* YCo2Al5 (space group Immm): r2SCAN interband ε2 averaged over 800–2500 nm 33
* GaPt₆Zr (space group P4/mmm, no. 123): r2SCAN interband ε2 averaged over 800–2500 nm 25
* Ta₄CS₅ (space group C2/m, no. 12): r2SCAN interband ε2 averaged over 800–2500 nm 7.1
* AuLaSi₂ (space group Cmcm, no. 63): r2SCAN interband ε2 averaged over 800–2500 nm 30
* Y6Ge2PSe3 (space group C2/m): r2SCAN interband ε2 averaged over 800–2500 nm 4.3
* BiNi₄La₂Sb₃ (space group P-4m2, no. 115): r2SCAN interband ε2 averaged over 800–2500 nm 30
* Ti4AlSi7 (space group I-4m2): r2SCAN interband ε2 averaged over 800–2500 nm 31
* MoSc (space group P4/nmm, no. 129): r2SCAN interband ε2 averaged over 800–2500 nm 43
* InTi₄C₃ (space group P6₃/mmc, no. 194): r2SCAN interband ε2 averaged over 800–2500 nm 25
* Cu₂AgSiSe₄ (space group I-42m, no. 121): r2SCAN interband ε2 averaged over 800–2500 nm 5.8
* Cu₅SrAs₂ (space group Immm, no. 71): r2SCAN interband ε2 averaged over 800–2500 nm 19
* Nb8Ni2PdSb4 (space group I-42m): r2SCAN interband ε2 averaged over 800–2500 nm 44